When SbIn (space group C2/m) is calculated with GGA-PBEsol, the lowest optical phonon at the zone centre (negative if imaginary) is 11.19 cm⁻¹. We ran DFT-LDA on ordered AlAs0.5P0.5 (space group P-4m2) (-3% [001] uniaxial strain) (remark: doubtful) and found that its static permittivity is 11.0. When Sr2IrVO6 (space group I4/m) ((110) plane strained biaxially by +3%) is calculated with RPBE, the calculated band gap is 0.23 eV. When Sr2YNi3O7 (space group Pmm2) is calculated with PBE+U, the largest spin moment on one atom is 1.660 μB.